At the r2SCAN + one-dimensional multiphonon theory with HSE06 coupling level, Sc on Si's site next to vanadium (V, which isn't a vacancy) on Si's site in 4H-SiC in P63mc (on the quasi-cubic site of Si and the quasi-cubic site of Si, net spin 1 μB at charge +1 and 0 μB at charge 0, in a metastable form at charge 0) (remark: one charge would lose its carrier to a band; such values missed their lab check badly, and real capture can be far faster) shows a direct multiphonon hole capture cross-section at 300 K, charge state 0 of 5.1e-18 cm².

According to HSE06 + one-dimensional multiphonon theory, vanadium (V, which isn't a vacancy) on Ti's site in anatase TiO2 in I41/amd (net spin 1 μB at charge +2 and 0 μB at charge +1) (remark: the same atoms are lower as another defect; the host also self-traps holes; from an extrapolated curve; such values missed their lab check badly, and real capture can be far faster) has a direct multiphonon hole capture cross-section at 300 K, charge state +1 of 2.9e-16 cm², a direct multiphonon hole capture cross-section at 150 K, charge state +1 of 1.3e-16 cm², a direct multiphonon hole capture cross-section at 450 K, charge state +1 of 4.4e-16 cm², a hole capture coefficient C_p at 300 K by direct multiphonon capture, initial charge state +1 of 2.8e-09 cm³/s and a local Arrhenius activation energy of the cross-section for capturing a hole at charge +1, near 300 K of 0.03 eV.

At the DD-r2SCAN + one-dimensional multiphonon theory with HSE06 coupling level, Pt on Si's site next to interstitial O in diamond cubic Si in Fd-3m (net spin 1 μB at charge +1 and 0 μB at charge 0) (remark: from an extrapolated curve; such values missed their lab check badly, and real capture can be far faster) shows a direct multiphonon hole capture cross-section at 300 K, charge state 0 of 5.2e-14 cm².

According to HSE06 + one-dimensional multiphonon theory, C_O in ferroelectric orthorhombic HfO2 (on the O site with 4 Hf neighbours at a mean 2.18 Å, net spin 1 μB at charge +5 and 0 μB at charge +4) (remark: it has rearranged away from the named sites; one charge is never the lowest (negative U); an unsure charge correction; a lower structure may be missing; the repulsion is overstated; such values missed their lab check badly, and real capture can be far faster) has a direct multiphonon hole capture cross-section at 300 K, charge state +4 of 3.5e-21 cm², a direct multiphonon hole capture cross-section at 150 K, charge state +4 of 3.9e-23 cm², a direct multiphonon hole capture cross-section at 450 K, charge state +4 of 2.7e-20 cm², a hole capture coefficient C_p at 300 K by direct multiphonon capture, initial charge state +4 of 2.2e-14 cm³/s and a local Arrhenius activation energy of the cross-section for capturing a hole at charge +4, near 300 K of 0.14 eV.

At the DD-r2SCAN + one-dimensional multiphonon theory with HSE06 coupling level, the H_i–Fe_Ga center in wurtzite GaN in No. 186 (net spin 5 μB at charge +1 and 4 μB at charge 0, in a metastable form at charge 0) (remark: a lower electronic state was found; other routes probably dominate; depends on where the coupling is taken; such values missed their lab check badly, and real capture can be far faster) shows a direct multiphonon hole capture cross-section at 300 K, charge state 0 of 1.8e-22 cm².